Computed values

Calculations on NbIO6 (space group P312) with r²SCAN+D4 yield a magnetization M of 0.00 μB/atom.

With r²SCAN+rVV10, we obtain for Pb2InBr5 (space group I4/mcm) a magnetization M of 0.00 μB/atom.

Calculations on LaNiIn4 (space group Cmcm) with r2SCAN yield a magnetization M of 0.00 μB/atom.

With r2SCAN, we obtain for LaIr2B2C (space group I4/mmm) a magnetization M of 0.00 μB/atom.